DFT results

Crystal; Symmetry; Case; Functional; Result
Ta2VO6; P-31m; (11-20) surface, 5.2 Å film; DFT-HSE06; largest spin moment on one atom 1.889 μB
orthorhombic MgS (magnesium sulfide); Pmmn, orthorhombic; Au_{Mg} center (site 2 of 2), 1/24 substitution; TASK; "net spin moment of the cell 1 μB; largest spin moment on one atom 0.328 μB"
orthorhombic MoPt₂ (100); Immm, orthorhombic; film thickness 6.9 Å; HSEsol+SOC; density of states within about 0.2 eV of the Fermi level 0.600 states/eV per atom
hexagonal Sr₄OCl₆ (strontium oxychloride); P6₃mc, hexagonal; K_{Sr} center (10-fold site), 1/16 substitution; DFT-PBEsol; "net spin moment of the cell 1 μB; largest spin moment on one atom 0.477 μB"
LiAlSe2; I-42d; -; DFT-PBEsol; hole mass (harmonic mean over directions) 0.536 m_e
Ca3YPt4; I4/mmm; neutral Y vacancy, 32-atom cell; HSEsol; density of states within about 0.4 eV of the Fermi level 0.210 states/eV per atom
tetragonal AgPdZr (110); I4mm, tetragonal; film thickness 12.3 Å; DFT (LDA); work function 4.54 eV
tetragonal AgLi₂NaRb₄Te₄; I4̄2m, tetragonal; -; DFT-PBEsol; electron effective mass 0.20 m_e